Simulation summary

ordered Mg0.2Zn0.8Ag (space group C2/m) was studied in r2SCAN, where its E_form equals -0.06 eV atom⁻¹.

Within r2SCAN+rVV10, Ba3La8CdSe16 (space group P-4) is found to have an E_form of -2.23 eV atom⁻¹.

hexagonal Ge2Sb2Te5 (space group P-3m1) was studied in optB86b-vdW, where its E_form equals -0.11 eV atom⁻¹. As measured, it has a formation enthalpy of -96.16 kJ/mol (layered tetradymite-like, 298 K, silver-saturated, extrapolated from 455-505 K, EMF of galvanic cells).

Within r2SCAN, Rb3(N3)F2 (space group C2/m) is found to have an E_form of -1.50 eV atom⁻¹.

Within r2SCAN, CaHgPb6 (space group Fm-3m) is found to have an E_form of -0.17 eV atom⁻¹.

La2InBi4 (space group P-4m2) was studied in r2SCAN+rVV10, where its E_form equals -0.75 eV atom⁻¹.

Na2Li3Cu2Ge2 (space group P-3m1) was studied in PBE, where its E_form equals -0.19 eV atom⁻¹.

MgCuGa (space group Imma) was studied in r2SCAN, where its E_form equals -0.20 eV atom⁻¹.

Within rev-vdW-DF2, HfTe3 (space group C2/m) is found to have an E_form of -0.60 eV atom⁻¹.

Within r2SCAN+rVV10, Ti5AlC3H (space group R3m) is found to have an E_form of -0.84 eV atom⁻¹.

Si2O3 (space group R-3c) was studied in r2SCAN, where its E_form equals -2.59 eV atom⁻¹.

Li2GeSe3 (space group Cmc21) was studied in r2SCAN, where its E_form equals -0.90 eV atom⁻¹.

CaAl (space group P21/m) was studied in r2SCAN, where its E_form equals -0.26 eV atom⁻¹.

Within r2SCAN, TiTcB4 (space group Immm) is found to have an E_form of -0.63 eV atom⁻¹.

AgZnP (space group F-43m) was studied in HSE06, where its E_form equals -0.03 eV atom⁻¹.

WO2Cl2·H2O (space group Pmn21) was studied in r2SCAN, where its E_form equals -1.50 eV atom⁻¹.